Calculated properties

At the HISS level, Mg on Ga's site next to a vacancy of N in wurtzite GaN (P63mc) (net spin 0 μB at charge +2 and 1 μB at charge +1) (remark: one charge is never the lowest (negative U); such barriers missed their lab check, and real ones can be far lower) shows a Marcus electron-capture barrier, q = +2 of 0.80 eV, a classical activation energy for hole capture at charge +1, from the CC diagram of 0.03 eV and a Marcus barrier height for hole trapping at the defect with charge +1 of 0.02 eV. According to RPBE, H diffusion along the (11-21)[1-100] symmetric tilt grain boundary in hcp Ru (remark: the same calculation in r2SCAN missed its lab check) has a H interstitial migration barrier along [1-100] of 0.46 eV and a H interstitial migration barrier along [11-2-6] of 0.46 eV. At the CCSD(T)//ωB97X-D3(BJ) level, the gas-phase dissociative electron attachment e⁻ + Fe(acac) → Fe⁻ + acac (acac: acetylacetonato) (remark: not checked against measurements; a ground state's spin is unsure) shows a thermodynamic energy threshold E_thr at 0 K of 3.64 eV. At the r2SCAN level, substitutional ruthenium on the indium site in ordered In0.25Al0.75As (P-43m, #215) (chemically ordered alloy) shows a nearest-neighbour Ru–As distance, charge state -2 of 2.46 Å and an off-center displacement of Ru (charge state -2) of 0.01 Å. At the RPBE level, a single Sn adatom at an A step (with a square microfacet) of Pd(111) (remark: the slab's magnetism may be an artefact) shows a total-energy difference, adatom at the base of the step minus adatom on the terrace of -0.711 eV. According to a collision-limit estimate on CCSD(T)//PBE0-D3(BJ) with Lindemann falloff, the gas-phase reaction CH3C(CH2)CH3 → CH3C(CH2)CH2 + H (remark: not checked against measurements) has a decadic logarithm of the maximum rate coefficient in s⁻¹ at 300 °C in 100 Pa of N2 of -16.8. At the ωB97X-D3(BJ) level, the gas-phase silylation reaction MoCl4 + Si2Cl6 → Mo(SiCl3)Cl3 + SiCl4 shows a distance between the newly bonded Mo and Si atoms in the first product of 2.43 Å, a BO_Mayer(Mo–Si) of the new bond in product 1 of 1.02, a Mo Hirshfeld charge (first product) of 0.49 e, a length of the new silicon–chlorine bond in the second reaction product of 2.02 Å, a Mayer's bond order for the new silicon-chlorine bond in the second-listed product of 1.25 and a Hirshfeld charge of the silicon atom in the second product of 0.34 e. According to LDA, a 4-layer GaS stack with AbbA BaaB AccA CaaC stacking (stacking written from the bottom layer up, anion sites capitalized) (remark: not checked against measurements) has a lattice constant (fixed at the monolayer value) of 3.532 Å, a potential step (top vacuum minus bottom vacuum) of -23.0 mV and a perpendicular 2D polarization P_⊥ (positive from bottom to top) of -0.204 pC/m.